DFT results

compound; space group; system; theory; remark; result
low-density a-InGaZnO4 model with ρ = 5.24 g·cm⁻³; -; "Zn atom (bonded to 4 O; 3.20 Å from the defect) at an O vacancy holding one H (charge +1; as H on metal; the missing O was bonded to 1 In, 1 Ga and 1 Zn; nearest metals Zn at 1.8 Å, In at 2.0 Å, Ga at 2.8 Å, Zn at 3.0 Å and Zn at 3.3 Å)"; r2SCAN; "not checked against measurements; a learned potential made the glass; the structure isn't a minimum in HSE06; without the cell's charged background, about 0.2 eV higher per unit of positive charge; with the core hole its sign may differ"; "Zn 1s BE shift (initial state only) vs. mean Zn BE of the defect-free film -0.14 eV; initial-state Zn 1s core-level shift (CLS) from the same atom's binding energy in the pristine structure 0.02 eV"
reaction Ru(CH3)Cp(CO)2* → Ru(CH2)Cp(CO)2* + H* on Ru(0001); -; -; harmonic transition-state theory on r2SCAN+rVV10//rev-vdW-DF2; "the same calculation in rev-vdW-DF2 missed its lab check on barriers; it probably has a faster way to split"; "base-10 logarithm of the forward reaction rate constant in s⁻¹ at 200 °C 11.1; base-10 logarithm of the forward reaction rate constant in s⁻¹ at 300 °C 11.4; base-10 logarithm of the forward reaction rate constant in s⁻¹ at 400 °C 11.6; log10 of the backward rate constant in site⁻¹ s⁻¹ at 300 °C and unit coverages 3.8; log10 γ at 300 °C, γ = reaction probability per gas-surface collision 0.0"
beta-Si3N4; P63/m; C on Si's site next to a vacancy of Si, charge -4, C1 symmetry; RPBE at r2SCAN's lattice; "the structure may be metastable in r2SCAN; further local modes may be missing"; shortest C–N bond length at the defect 1.254 angstrom
Cl-terminated Si(100)-(2×1) (one Cl per dimer atom); -; "band of the Si-Cl stretch of Cl bonded to Si (mixed with the motion of the slab's own bonds; the higher in wavenumber of 2 such; one mode per cell), 1.2 nm² surface cell"; PBEsol; "not checked against measurements; rough, from few k-points"; sum of the two in-plane components of the infrared intensity per cell 0.0 km/mol
parallel bilayer of Bi2Se3 on InSe in AbbA CaBcA stacking; -; site order bottom to top, uppercase = anion, coherently strained layers; HSE06 on r2SCAN+rVV10 geometries; not checked against measurements; theoretical energy gap 1.27 eV
Si0.5Ge0.5(100)-(2×1), with one Cl on each dimer atom; -; reaction GeH4 → GeH3* + H*, 1.22 nm² cell; r2SCAN+rVV10; one random arrangement of the alloy; "newly formed Ge-Si bond length in the product 2.40 angstrom; newly formed H-Ge bond length in the product 1.56 angstrom"
gas-phase ion-pair dissociation e⁻ + HfH2 → HfH⁺ + H⁻ + e⁻; -; -; B2GP-PLYP-D3(BJ)//ωB97X-D3(BJ); not checked against measurements; thermodynamic energy threshold E_thr at 0 K 9.05 eV
the third transition state in the aqueous cleavage of the Si-N bond of Si(OH)3-N(SiH3)2 (a cluster model of silicon nitride) by H2F3⁻; -; "3 further explicit waters, etchant at 1 mol/L, associative path; at this point: Si-N breaks"; B3LYP-D4/C-PCM; -; "distance between the central Si and the leaving N 2.341 angstrom; magnitude of the imaginary vibrational frequency 185 cm-1"
wurtzite GaN; -; point defect Ru(Ga), overall spin moment 1 μB when the defect charge is +2, 0 μB when it is +1; DD-r2SCAN; such values missed their lab check; "ΔE_rel at q = +2, initial geometry q = +1 0.47 eV; Huang–Rhys factor on the q = +2 potential energy surface, starting from the q = +1 structure 8.2; effective phonon energy at charge +2, +2/+1 configuration coordinate 50 meV; ΔE_rel at q = +1, initial geometry q = +2 0.49 eV; Huang–Rhys factor on the q = +1 potential energy surface, starting from the q = +2 structure 8.4; effective phonon energy at charge +1, +2/+1 configuration coordinate 51 meV"
amorphous Al2O3 with 7.2 OH per nm²; -; (2,4-dimethylpentadienyl)(ethylcyclopentadienyl)ruthenium adsorbed, 1.11 nm² cell; HSE06-D3(BJ)//r2SCAN+rVV10; "not checked against measurements; one patch of a glass that a learned potential made; the slab has a lower form"; energy of molecular adsorption, with negative values meaning bound -1.37 eV
P42/mnm SnO2 with [Mo_Sn] = 1.7×10²¹ cm⁻³ (6.25% of Sn sites); -; neutral dopants in a periodic supercell, undoped r2SCAN lattice parameters; r2SCAN; not checked against measurements; "average linear lattice strain if the cell were allowed to relax -0.078 %; (c − c₀)/c₀ expected on cell optimisation 0.040 %; strain normal to the c axis if the cell were allowed to relax -0.137 %; Δa/a per unit doping concentration -0.45 Å³; theoretical ΔE_g from dopant-induced strain only 0.022 eV"
hydrogen interstitial (H_i) in amorphous In-W oxide with In:W = 14:1; -; defect charge -1, three In–H bonds of 1.85, 2.00 and 2.44 Å, nearest O at 2.29 Å from H; r2SCAN; "a learned potential made the glass; this method's wavenumbers just missed their lab check"; "wavenumber of the stiffest harmonic H mode 1525 cm-1; Bader atomic charge of H -0.48 e"
Ga dangling bond (two As and one O neighbours) near the interface of Al2O3 on Ga-terminated GaAs(001); -; 0.5 Å into the GaAs from interface 2, the lower cation-terminated (001) face of GaAs against Al2O3, total charge 0, reaction: among the atoms of Ga• + HCl, a step that breaks Ga-As, O-Al, O-Al and O-H and forms Ga-H, Al-O and O-Al; r2SCAN; "one path at one site in one model; an end point may not be fully relaxed; may include a change elsewhere in the stack; not checked against measurements"; asymptotic reaction energy (separated reactants to separated products) 0.77 eV
α-quartz SiO2; P3221, no. 154; point defect Li(i), overall spin moment 1 μB when the defect charge is 0, 0 μB when it is -1; HSE06; one charge is never the lowest (negative U); "generalised configuration coordinate offset ΔQ between the 0 and -1 charge states 11.49 amu^½ Å; peak atomic displacement for the 0/-1 charge-state pair 1.48 angstrom"
CH3CHC(ads) → CH3CC(ads) + H(ads) on CoAl(110) with mixed Al/Co termination; -; -; rev-vdW-DF2; not checked against measurements; Δ_rE for separately adsorbed species -0.17 eV
second intermediate in the aqueous cleavage of the Si-Si bond of Si(SiH3)2(OH)-SiH3 (a cluster model of silicon) by OH⁻; -; "3 further explicit waters, etchant at 1 mol/L, associative path; at this point: with the bond broken and a new group on the center"; ωB97M-V/SMD//B3LYP-D4; -; "IAO-derived charge of the silicon center 1.06 e; IAO charge on the leaving Si -0.24 e"
amorphous In-Zn-O (In:Zn = 1:2); -; -; r2SCAN; a learned potential made the glass; "high-frequency relative permittivity (ε_∞) 4.55; density 6.17 g/cm³"
w-AlN:Gd with Gd at 8.33% of cation sites; -; (0001) film, -3% epitaxial strain, one Al44Gd4N48 SQS supercell, single-domain state; r2SCAN+rVV10; not checked against measurements; "33 component of the piezoelectric stress tensor e 1.04 C/m²; 31 component of the piezoelectric stress tensor e -0.75 C/m²; 15 component of the piezoelectric stress tensor e -0.59 C/m²; piezoelectric modulus e31,f of a laterally clamped film -1.07 C/m²"
clean C54-TiSi2(001); -; C atom (bonded to 3 H and C) of intact adsorbed GaEt3, adsorbed at a surface density of 0.64 × 10¹⁴ per cm²; RPBE ΔSCF on r2SCAN+rVV10 geometries; "not checked against measurements; the thin slab distorts; the surface is metastable, as it has a lower form; at best metastable, as a reacted form is lower"; C 1s core-level shift vs. C bonded to 3 H and C in gaseous TEGa (adsorbate-free surface work function added) -1.58 eV
SiF2I2(ads) → SiF2I(ads) + I(ads) on NiSi(111) with mixed Ni/Si termination; -; -; optB88-vdW//rev-vdW-DF2; the same calculation in rev-vdW-DF2 missed its lab check; "E_a from the adsorbed reactant 0.20 eV; transition-state energy relative to the gas-phase reactant -0.46 eV"
adsorbed MoO2Br2 on Mo(110) with preadsorbed CH3 at 7.1 per nm²; -; supercell area of 1.12 nm²; r2SCAN+rVV10//rev-vdW-DF2; the same calculation in rev-vdW-DF2 missed its lab check on clean surfaces; ΔE_ads (negative for stable adsorption) -3.74 eV
amorphous HfO2 surface with an OH density of 6.7 nm⁻²; -; reaction O-H* + MoO2Cl2 → O-MoO2Cl* + HCl (first ligand exchange), 1.19 nm² supercell; rev-vdW-DF2//r2SCAN+rVV10; "r2SCAN+rVV10 missed its lab check on barriers; one patch of a glass that a learned potential made; other bonds change too; the saddle may be that of another motion"; "E_a,rev (from adsorbed products) 0.31 eV; overall energy barrier including desorption (largest rise from any state to a later one) 1.08 eV"
PEt3 adsorbed on bare Cu(111); -; molecular adsorption, coverage 0.67 nm⁻²; vdW-DF2; -; minimum P-Cu distance between adsorbate P and surface Cu 2.39 angstrom
gaseous ReI5⁺; -; quartet, rearranged, cation of: rhenium pentaiodide; ωB97X-D3(BJ); a ground state's spin is unsure; smallest Re–I separation 2.484 angstrom
Si3Ge (P-4m2) with Bi on 0.694% of the Si sites (2.5×10²⁰ cm⁻³); -; ordered alloy, periodic array of neutral dopants, site beside 2 Si and 2 Ge, at the undoped r2SCAN lattice, site symmetry mm2, no spin-orbit coupling; LAK on r2SCAN geometries; "not checked against measurements; another form is close in energy, and other methods may prefer it; the sampled k-points may miss some valleys"; Fermi level referenced to the CBM in the charged, jellium-compensated undoped cell with as many conduction electrons 0.225 eV
bare WC(0001), ending in W; -; "reaction Ru(EtCp)2 → C14H17Ru* + H* (by C-H scission; Ru(EtCp)2 = bis(ethylcyclopentadienyl)ruthenium), surface cell area 0.88 nm²"; optB88-vdW//r2SCAN+rVV10; "r2SCAN+rVV10 missed its lab check on barriers; crowded by its periodic images"; transition-state energy relative to the separated reactants -2.39 eV
the gas-phase protolysis AlCl3 + HI → AlCl2I + HCl; -; -; transition-state theory with Eckart tunneling on PBE0-D3(BJ)//ωB97X-D3(BJ); the same calculation in ωB97M-V missed its lab check on rates; "log₁₀[k_∞(100 °C)/(cm³ molec⁻¹ s⁻¹)] -10.9; log₁₀[k_∞(200 °C)/(cm³ molec⁻¹ s⁻¹)] -11.3; log₁₀[k_∞(300 °C)/(cm³ molec⁻¹ s⁻¹)] -11.5; log₁₀[k_∞(400 °C)/(cm³ molec⁻¹ s⁻¹)] -11.7"
Co(0001) with an adatom; -; reaction Co* + H(Me2amd)(g) → Co(Me2amd)(g) + 0.5 H2(g) (Me2amd = N,N'-dimethylacetamidinate) at the added Co atom (originally bonded to 3 Co), 1.31 nm² cell; r2SCAN+rVV10; not checked against measurements; overall reaction energy, normalized per atom removed 2.90 eV
MoOClF3···SiF(OSiH3)3 product complex formed from MoOF4 and SiCl(OSiH3)3 in the gas phase; -; "singlet; second reactant: a molecular model of a chloride; surface modeled: silica"; ωB97X-D3(BJ); -; "Si–F separation for the bond created by the reaction 1.63 angstrom; bond order (Mayer) of the Si–F bond formed on going from reactants to products 0.93"
polar orthorhombic Hf0.5Zr0.5O2 (space group 29) with cation-site Eu at 18.8% and compensating O vacancies on 4.69% of the O sublattice; -; zero stress, single Hf13Zr13Eu6O61 SQS, single domain, axis 1 ∥ long axis, axis 3 ∥ P (fluorite reference); r2SCAN; "not checked against measurements; the polar phase is strongly distorted; a more distorted form of the stress-free polar phase is lower"; "33 component of the piezoelectric stress tensor e -0.53 C/m²; 31 component of the piezoelectric stress tensor e -0.04 C/m²; 32 component of the piezoelectric stress tensor e -0.51 C/m²; 15 component of the piezoelectric stress tensor e 0.03 C/m²; 24 component of the piezoelectric stress tensor e 0.61 C/m²"
fluorinated rutile GeO2(110), with 5.6 terminal F and 5.6 bridging F per nm²; -; band of the Ge-F stretch of F bonded to Ge (6 modes per cell), 1.1 nm² surface cell; PBEsol; "not checked against measurements; rough, from few k-points"; sum of the two in-plane components of the infrared intensity per cell 0.0 km/mol
CoSi (cobalt silicide); P213, no. 198; free-standing [110] NW (diameter 1 nm), 46 atoms per unit cell, composition Co23Si23, T = 300 K, transport along the wire axis; RPBE on rescaled r2SCAN geometries; "not checked against measurements; a lower magnetic state may have been missed"; "ballistic conductance for a Fermi level shift of -0.2 eV 1.74 G₀; ballistic conductance for a Fermi level shift of -0.1 eV 1.45 G₀; ballistic conductance for a Fermi level shift of +0.1 eV 2.48 G₀; ballistic conductance for a Fermi level shift of +0.2 eV 2.16 G₀"